r2SCAN+rVV10 run on hydrogenated amorphous silicon carbonitride (SiCN:H) with 39% H (modelled as Si36N22C28H54), reaction Si-N + H2O → Si-OH + H-N of one molecule with one Si-N bond, at one 1.77 Å bond picked for a low transition state, with the attacked Si bonded to 2 N and 2 C, and the leaving N to 1 H and 2 Si at angles of 116° and 118° to the bond, at the transition state (remark: the glass is a bond-switching model; leaves out any barrier to the bond's final parting) finished: partial charge of the attacked silicon from Bader analysis = 2.91 e, net Bader charge on the departing N = -1.82 e, q_Bader(O of the molecule) = -1.35 e, Bader effective charge of the H atom that undergoes transfer = 0.58 e
r2SCAN+rVV10 run on organosilicate glass (SiCOH) with CH3/Si = 2/3 (Si27C18O45H54 model), reaction Si-O + H2S → Si-SH + H-O of one molecule with one Si-O bond, in the transition state, for a 1.63 Å bond chosen as representative, where the Si under attack is bound to 3 O and 1 C and the departing O to 2 Si at 148° to the bond (remark: the glass is a bond-switching model) finished: partial charge of the attacked silicon from Bader analysis = 3.00 e, net Bader charge on the departing O = -1.53 e, q_Bader(S of the molecule) = -0.51 e, Bader effective charge of the H atom that undergoes transfer = 0.59 e